Simulation summary

Calculations on Mg-doped tetragonal (P42/nmc) ZrO2 with Mg on 3.12% of cation sites and compensating vacancies on 1.56% of O sites (on a (111) polar-phase template at +1% epitaxial strain, in its own energetically favored orientation, one Zr31MgO63 quasirandom configuration) with PBEsol (remark: not checked against measurements) yield an average high-frequency dielectric constant ε_∞ of 5.47.
Calculations on tetragonal (P42/nmc) HfO2 with Al on 6.25% of the cation sites and V on 6.25% of the cation sites (stress-free, one quasi-random Hf28Al2V2O64 cell) with r²SCAN (remark: not checked against measurements; the tetragonal cell is distorted, and is tetragonal only on average) yield an average high-frequency dielectric constant ε_∞ of 4.72.
With PBEsol, we obtain for HfO2 in the P21/c phase with Ce/(total cations) = 12.5% and the dopants filling adjacent cation sheets one at a time perpendicular to the polar cell's a axis (Hf28Ce4O64 cell at its equilibrium lattice parameters) (remark: not checked against measurements) an average high-frequency dielectric constant ε_∞ of 5.28.
With HSE06, we obtain for Al-doped tetragonal (P42/nmc) ZrO2 with Al on 18.8% of cation sites and compensating vacancies on 4.69% of O sites (fully relaxed Zr26Al6O61 supercell, one special quasi-random structure) (remark: not checked against measurements; the tetragonal cell is distorted, and is tetragonal only on average) an average high-frequency dielectric constant ε_∞ of 4.33.
Calculations on Bi-doped m-Hf0.5Zr0.5O2 (P21/c), 18.8 cat% Bi, with 4.69% compensating O vacancies (fully relaxed Hf13Zr13Bi6O61 supercell, one special quasi-random structure) with LDA (remark: not checked against measurements) yield an average high-frequency dielectric constant ε_∞ of 5.42.
Calculations on Gd-doped tetragonal (P42/nmc) HfO2 with Gd on 6.25% of cation sites and compensating vacancies on 1.56% of O sites (on a (111) polar-phase template at +3% epitaxial strain, in its own energetically favored orientation, one Hf30Gd2O63 quasirandom configuration) with LDA (remark: not checked against measurements; the tetragonal cell is distorted, and is tetragonal only on average) yield an average high-frequency dielectric constant ε_∞ of 5.07.
Calculations on P21/c Hf0.5Zr0.5O2 co-doped with 3.12% La and 3.12% Y on the cation sublattice, charge-compensated by vacancies on 1.56% of O sites (fully relaxed Hf15Zr15LaYO63 supercell, one special quasi-random structure) with HSE06 (remark: not checked against measurements) yield an average high-frequency dielectric constant ε_∞ of 4.34.
Calculations on the P21/c monoclinic phase of HfO2 with La dopants on 12.5% of cation sites and Ta co-dopants on 12.5% (fully relaxed Hf24La4Ta4O64 supercell, one special quasi-random structure) with HSE06 (remark: not checked against measurements) yield an average high-frequency dielectric constant ε_∞ of 4.34.